Calculated properties

According to G0W0@r2SCAN, Na₆LiSc₁₄As₇S₁₄ in R-3, rhombohedral (start: r²SCAN, carriers: electrons) has a smallest principal electron effective mass (G₀W₀) of 0.37 m_e, a G₀W₀ conduction-band effective mass in the heavy-mass direction of 1.98 m_e, an assured electron density-of-states effective mass (G0W0) of 1.71 m_e, a G0W0 Fermi surface complexity factor for electrons of 6.2 and an assured electron complexity factor (G0W0) of 6.2.
According to G0W0@r2SCAN, Pd2HfS6 in P-3m1 (start: r²SCAN, carriers: electrons) has a smallest principal electron effective mass (G₀W₀) of 0.45 m_e, a G₀W₀ conduction-band effective mass in the heavy-mass direction of 4.63 m_e, an assured electron density-of-states effective mass (G0W0) of 2.44 m_e, a G0W0 Fermi surface complexity factor for electrons of 10.0 and an assured electron complexity factor (G0W0) of 8.
According to G0W0@r2SCAN, TlScZr₂Se₆ in R-3, rhombohedral (start: r²SCAN, carriers: electrons) has a smallest principal electron effective mass (G₀W₀) of 0.49 m_e, a G₀W₀ conduction-band effective mass in the heavy-mass direction of 1.22 m_e, an assured electron density-of-states effective mass (G0W0) of 1.67 m_e, a G0W0 Fermi surface complexity factor for electrons of 4.5 and an assured electron complexity factor (G0W0) of 4.5.
According to G0W0@r2SCAN, ZnGeF6 in Fm-3m (start: r²SCAN, carriers: electrons) has a smallest principal electron effective mass (G₀W₀) of 0.48 m_e, a G₀W₀ conduction-band effective mass in the heavy-mass direction of 0.48 m_e, an assured electron density-of-states effective mass (G0W0) of 0.48 m_e, a G0W0 Fermi surface complexity factor for electrons of 1 and an assured electron complexity factor (G0W0) of 1.
At the G0W0@r2SCAN level, Hg2GeTe4 in Pc (start: r²SCAN, carriers: electrons) shows a smallest principal electron effective mass (G₀W₀) of 0.08 m_e, a G₀W₀ conduction-band effective mass in the heavy-mass direction of 0.10 m_e, an assured electron density-of-states effective mass (G0W0) of 0.08 m_e, a G0W0 Fermi surface complexity factor for electrons of 0.9 and an assured electron complexity factor (G0W0) of 0.9.
At the G0W0@r2SCAN level, ZrSnSe₃ in R-3, rhombohedral (start: r²SCAN, carriers: electrons) shows a smallest principal electron effective mass (G₀W₀) of 0.44 m_e, a G₀W₀ conduction-band effective mass in the heavy-mass direction of 0.83 m_e, an assured electron density-of-states effective mass (G0W0) of 2.41 m_e, a G0W0 Fermi surface complexity factor for electrons of 7.3 and an assured electron complexity factor (G0W0) of 7.3.
At the G0W0@r2SCAN level, Ca₂HfSnN₄ in R-3m, rhombohedral (start: r²SCAN, carriers: electrons) shows a smallest principal electron effective mass (G₀W₀) of 0.41 m_e, a G₀W₀ conduction-band effective mass in the heavy-mass direction of 0.85 m_e, an assured electron density-of-states effective mass (G0W0) of 1.29 m_e, a G0W0 Fermi surface complexity factor for electrons of 4.2 and an assured electron complexity factor (G0W0) of 4.2.
According to G0W0@r2SCAN, ZnIn₂Ga₂As₄Te in P1, triclinic (start: r²SCAN, carriers: electrons) has a smallest principal electron effective mass (G₀W₀) of 0.06 m_e, a G₀W₀ conduction-band effective mass in the heavy-mass direction of 0.07 m_e, an assured electron density-of-states effective mass (G0W0) of 0.06 m_e, a G0W0 Fermi surface complexity factor for electrons of 0.9 and an assured electron complexity factor (G0W0) of 0.9.
According to G0W0@r2SCAN, ZnGa₂SnAs₄ in I-42m, tetragonal (start: r²SCAN, carriers: electrons) has a smallest principal electron effective mass (G₀W₀) of 0.05 m_e, a G₀W₀ conduction-band effective mass in the heavy-mass direction of 0.06 m_e, an assured electron density-of-states effective mass (G0W0) of 0.05 m_e, a G0W0 Fermi surface complexity factor for electrons of 0.9 and an assured electron complexity factor (G0W0) of 0.9.
According to G0W0@r2SCAN, Ni₃Zr₄S₈ in P3m1, trigonal (start: r²SCAN, carriers: electrons) has a smallest principal electron effective mass (G₀W₀) of 0.87 m_e, a G₀W₀ conduction-band effective mass in the heavy-mass direction of 1.24 m_e, an assured electron density-of-states effective mass (G0W0) of 3.61 m_e, a G0W0 Fermi surface complexity factor for electrons of 7.2 and an assured electron complexity factor (G0W0) of 6.1.
At the G0W0@r2SCAN level, TlYTe4 in I4/mcm (start: r²SCAN, carriers: electrons) shows a smallest principal electron effective mass (G₀W₀) of 0.29 m_e, a G₀W₀ conduction-band effective mass in the heavy-mass direction of 1.37 m_e, an assured electron density-of-states effective mass (G0W0) of 1.60 m_e, a G0W0 Fermi surface complexity factor for electrons of 8.1 and an assured electron complexity factor (G0W0) of 8.1.
According to G0W0@r2SCAN, YMoB₄ in Pbam, orthorhombic (start: r²SCAN, carriers: electrons) has a smallest principal electron effective mass (G₀W₀) of 0.44 m_e, a G₀W₀ conduction-band effective mass in the heavy-mass direction of 0.64 m_e, an assured electron density-of-states effective mass (G0W0) of 1.43 m_e, a G0W0 Fermi surface complexity factor for electrons of 4.7 and an assured electron complexity factor (G0W0) of 4.7.